DFT results

With PBE+D3(BJ), we obtain for monoclinic Hf2SSe2Te [Pm, no. 6] (remark: doubtful) a density of electronic states g(E) within roughly 0.2 eV on either side of the Fermi level of 0.098 states/eV per atom.
With GGA-PBEsol, we obtain for GeSb2Se2Te2 [R-3m] a density of electronic states g(E) within roughly 0.2 eV on either side of the Fermi level of 0.112 states/eV per atom, an arithmetic mean of the Voigt and Reuss shear moduli of 33.16 GPa, an aggregate Young's modulus Y (VRH) of 83.32 GPa, an elastic stiffness c11 of 96.72 GPa, an elastic stiffness c12 of 21.82 GPa and an elastic stiffness c13 of 48.10 GPa.
Calculations on monoclinic HfGeZrTiO8 [Pm, no. 6] with GGA-PBEsol (remark: doubtful: the cell and its end members may not have kept one structure) yield an alloy formation enthalpy from the P2/m parent compounds Hf2ZrTiO8 and Ge2ZrTiO8 of 10.44 meV per atom.
With LDA, we obtain for monoclinic CoCdSb2S2 [Pm, no. 6] a lattice parameter along the a axis of 5.159 Å, a cell length b of 3.723 Å and a c-axis lattice parameter of 6.201 Å.
Calculations on a neutral cadmium vacancy in trigonal Mg2CdZnO4 [P3m1, no. 156] (supercell of 32 atoms) with GGA-PBEsol yield a total magnetization of the cell of 2 μ_B and a highest spin magnetic moment among all atomic sites of 0.395 μ_B.
With PET-MAD-S 1.6 (machine-learned potential), we obtain for Ba substituting for Sr in β-SrSi2 [I41/amd] (1 in 10) a substitution energy E_sub of 0.14 eV.
Calculations on tetragonal ordered Sn0.5Si0.5O2 [I41md, no. 109] with GGA-PBEsol yield an atomic volume of 10.0 A^3/atom.
Calculations on a neutral barium vacancy (site 1 of 2) in orthorhombic Ba3TaTi2O9 [Cmmm, no. 65] (supercell of 30 atoms) with GGA-PBEsol yield a density of electronic states g(E) within roughly 0.4 eV on either side of the Fermi level of 0.000 states/eV per atom.
Calculations on a freestanding sheet of alpha-germanium monosulfide (2 layers thick) with rev-vdW-DF2 yield a cleavage energy of 0.51 J m-2.
With GGA-PBEsol, we obtain for the (11-20) surface of RbCd4As3 [R-3m] (11.2 Å film) a density of electronic states g(E) within roughly 0.2 eV on either side of the Fermi level of 0.075 states/eV per atom.
Calculations on the (001) surface plane of monoclinic YNbO4 (yttrium niobate) [P2/c, no. 13] (10.5-Å-thick slab) with r²SCAN yield a CBM depth below vacuum of 3.55 eV.
With PBE+D3, we obtain for orthorhombic SiC (silicon carbide) [Imm2, no. 44] (at a (110) biaxial strain of +2.25%) a calculated largest eigenvalue gap in the neighborhood of the Fermi level of 1.211 eV and a calculated gap between the highest occupied and lowest unoccupied levels of 1.211 eV. In the lab, unstrained SiC (4H, P63mc) shows a band gap of 3.3 eV (approximate).